CrWN2 [No. 25]
functional: r2SCAN
density ρ: 11.87 g cm⁻³
mean nearest-neighbor separation: 2.105 angstrom
cell length a: 2.757 angstrom
length of lattice vector b: 2.787 angstrom
lattice parameter c: 4.803 angstrom
average distance from the Cr site to its 6 nearest neighbors: 2.101 angstrom

Sc3Bi2S [No. 71]
functional: HSE06
calculated band gap: 0.00 eV

silver tetrathioarsenate [No. 31]
functional: rev-vdW-DF2
E_form: -0.14 eV atom⁻¹

CrMo3Ru2 [No. 166], +2.4% (11-20) biaxial strain, out-of-plane dimension fixed
functional: r2SCAN
energy relative to the unstrained structure: 29.93 meV per atom
mean in-plane stress σ_∥ (positive = tensile): 12.84 GPa

VWGe2Si2 [No. 12]
functional: PET-MAD-S 1.6 (machine-learned potential)
K_0: 173 GPa

La2SbSe [No. 166], lattice parameters set to La2AsSe values
functional: r2SCAN
room-temperature resistivity: 23.3 μΩ-cm

MoCdInF6 [No. 149]
functional: PBEsol
E_form: -2.01 eV atom⁻¹

PbHg2ZnTe4 [No. 115]
functional: HISS+SOC
cell volume per atom: 35.6 A^3/atom

RhCu [No. 38]
functional: optPBE-vdW
electronic DOS in a window of about ±0.2 eV centered on the Fermi energy: 1.429 states/eV per atom

LiAgB2S4 [I-4]
functional: PET-OMat-S+D3(BJ) (machine-learned potential)
polycrystalline shear modulus in the Voigt-Reuss-Hill approximation: 31.28 GPa
Young's modulus (Voigt–Reuss–Hill average): 83.94 GPa
largest normal-mode wavenumber at the simulation cell's Brillouin-zone center: 675.3 cm^-1
energy of mixing ΔE_mix (reference states: LiBS2 and AgBS2, both in space group I-42d): 1.183 meV per atom
Poisson's ratio ν_H in the Hill approximation: 0.342
longitudinal wave velocity of the polycrystalline aggregate: 5.971 km s⁻¹

YWO4 [No. 65], -3% (001) biaxial strain
functional: AM05
electronic DOS in a window of about ±0.2 eV centered on the Fermi energy: 0.395 states/eV per atom

AlB7P8 [P3m1]
functional: PBEsol
cell volume per atom: 12.6 A^3/atom